Formula; Symmetry; Case; Functional; Density of states within about 0.4 eV of the Fermi level [states/eV per atom]
Pt9Zn2Sn; P4/mmm; Cu substituting for Pt (site 1 of 4), 1 in 18; DFT-PBEsol; 0.639
Ta2NbNi3Al6; Cm; neutral Ni vacancy defect (next to 4 Al, 3 Ni and 4 Ta), 36-atom supercell; optB88-vdW; 0.664